{"compound": "anatase TiO2 co-doped with 1 Y and 1 V on Ti sites per 16 formula units", "system": "lowest arrangement found, stress-free, space group P1", "method": "r2SCAN+rVV10", "remark": "not checked against measurements", "average bond length at the Ti sites [Å]": 1.942, "minimum Ti bond distance d_min [Å]": 1.771, "Ti-site ECoN": 5.8, "maximum Ti displacement from the ideal position [Å]": 0.28, "average bond length at the V sites [Å]": 1.795, "minimum V bond distance d_min [Å]": 1.626}
{"compound": "8-formula-unit BaTiO3 perovskite supercell with 6 Sr substituted for Ba and 6 Zr for Ti", "system": "one quasi-random cell, stress-free, space group Cc", "method": "r2SCAN+rVV10", "remark": "not checked against measurements", "average bond length at the Ti sites [Å]": 1.949, "minimum Ti bond distance d_min [Å]": 1.833, "Ti-site ECoN": 5.3, "maximum Ti displacement from the ideal position [Å]": 0.17, "maximum O displacement from the ideal position [Å]": 0.51}
{"compound": "α-PbO2-type polymorph of TiO2 with 1 Sc-for-Ti and 1 Cl-for-O substitutions in 16 f.u.", "system": "lowest arrangement found, stress-free, space group P1", "method": "r2SCAN+rVV10", "remark": "not checked against measurements; the α-PbO2-type cell's phonons weren't tested", "average bond length at the Ti sites [Å]": 1.934, "Ti-site ECoN": 5.2, "average bond length at the Sc sites [Å]": 2.106, "Sc-site ECoN": 5.9}